Computed values

1. gas-phase reaction MoO2Br2 + Si(OH)2(OSiH3)2 → MoO2(OSi(OH)(OSiH3)2)Br + HBr, second reactant: a molecular model of a geminal silanol; surface modeled: silica: ωB97M-V//ωB97X-D3(BJ) (remark: not checked against measurements) ΔrH(298 K) -0.6 kJ mol⁻¹, free enthalpy of reaction ΔrG at 100 °C and 1 bar 16.4 kJ mol⁻¹, free enthalpy of reaction ΔrG at 200 °C and 1 bar 21.5 kJ mol⁻¹, free enthalpy of reaction ΔrG at 300 °C and 1 bar 26.7 kJ mol⁻¹, free enthalpy of reaction ΔrG at 400 °C and 1 bar 31.8 kJ mol⁻¹
2. reaction Al(C₂H₅)₃(g) + Si₂H₆(g) → Al(C₂H₅)₂(SiH₃)(g) + SiH₃CH₂CH₃(g): CCSD(T)//ωB97X-D3(BJ) (remark: not checked against measurements) ΔrH(298 K) -8.6 kJ mol⁻¹
3. the gas-phase reaction Ge(iBu)4 → GeH(iBu)3 + Me2C=CH2: ωB97M(2)//PBE0-D3(BJ) (remark: not checked against measurements) ΔH_rxn at 298 K 102.7 kJ mol⁻¹
4. gas-phase reaction Ir(Me-amd)(CO)2 → Ir(CO)2 + Me-amd, Me-amd: N,N'-dimethylacetamidinate: ωB97M-V//PBE0-D3(BJ) (remark: not checked against measurements; unsure, as CCSD(T) disagrees; spin-orbit coupling is treated only roughly) ΔrH(298 K) 396.9 kJ mol⁻¹
5. gas-phase reaction In(NMe2)3 + NH3 → In(NH2)(NMe2)2 + HNMe2: r2SCAN-D4//PBE0-D3(BJ) (remark: not checked against measurements) ΔH_rxn at 298 K -4.3 kJ mol⁻¹
6. gas-phase ligand exchange Ru(C2H5)Cp(CO)2 + Al(CH3)2Cl → RuCpCl(CO)2 + Al(C2H5)(CH3)2: PBE0-D3(BJ)//ωB97X-D3(BJ) (remark: not checked against measurements) ΔrH(298 K) 89.8 kJ mol⁻¹
7. gas-phase reaction Hdmap → CH3NCH2CH(CH3)OH + CH3, Hdmap: 1-dimethylamino-2-propanol: RPBE//PBE0-D3(BJ) (remark: not checked against measurements) ΔrH(298 K) 271.3 kJ mol⁻¹
8. gas-phase reaction AlH3 → AlH2 + H: ωB97M-V//PBE0-D3(BJ) (remark: not checked against measurements) ΔrH(298 K) 359.7 kJ mol⁻¹
9. gas-phase reaction Hf(CH3)2Cp2 + Si(OH)2(OSiH3)2 → Hf(OSi(OH)(OSiH3)2)(CH3)2Cp + CpH, second reactant: a molecular model of a geminal silanol; surface modeled: silica: PW6B95-D3(BJ)//ωB97X-D3(BJ) (remark: not checked against measurements) ΔrH(298 K) -8.9 kJ mol⁻¹
10. gas-phase reaction WO2Br2 → WO2Br + Br: r2SCAN-D4//PBE0-D3(BJ) (remark: not checked against measurements) ΔrH(298 K) 392.7 kJ mol⁻¹
11. gas-phase reaction WOBr4 → WOBr3 + Br: CCSD(T)//PBE0-D3(BJ) (remark: not checked against measurements) ΔrH(298 K) 201.2 kJ mol⁻¹
12. gas-phase reaction SnH3(NHMe) → SnH2 + MeNH2: ωB97M-V//PBE0-D3(BJ) (remark: not checked against measurements) ΔH_rxn at 298 K 65.3 kJ mol⁻¹, free energy change ΔG for the reaction at 298 K, 1 bar 23 kJ mol⁻¹, free energy change ΔG for the reaction at 500 K, 1 bar -5 kJ mol⁻¹, free energy change ΔG for the reaction at 700 K, 1 bar -33 kJ mol⁻¹
13. gas-phase reaction AlCp3 + H2O → AlCp2(OH) + CpH: PBE0-D3(BJ) (remark: not checked against measurements) ΔH_rxn at 298 K -67.4 kJ mol⁻¹, reaction entropy at 298 K and 1 bar 10 J/(mol K)
14. the gas-phase protolysis SiHCl3 + HN(CH3)2 → SiCl3N(CH3)2 + H2: CCSD(T)//ωB97X-D3(BJ) ΔrH(298 K) -67.6 kJ mol⁻¹
15. gas-phase reaction WF6 + SiH3NHSiH3 → W(N(SiH3)2)F5 + HF, second reactant: a molecular model of an imide bridge; surface modeled: silicon nitride: ωB97M-V//ωB97X-D3(BJ) (remark: not checked against measurements) ΔrH(298 K) 43.4 kJ mol⁻¹, free enthalpy of reaction ΔrG at 100 °C and 1 bar 51.5 kJ mol⁻¹, free enthalpy of reaction ΔrG at 200 °C and 1 bar 53.7 kJ mol⁻¹, free enthalpy of reaction ΔrG at 300 °C and 1 bar 55.8 kJ mol⁻¹, free enthalpy of reaction ΔrG at 400 °C and 1 bar 57.7 kJ mol⁻¹
16. gas-phase reaction InI3 + H2O → InI2(OH) + HI: CCSD(T)//PBE0-D3(BJ) (remark: not checked against measurements) ΔH_rxn at 298 K 112.1 kJ mol⁻¹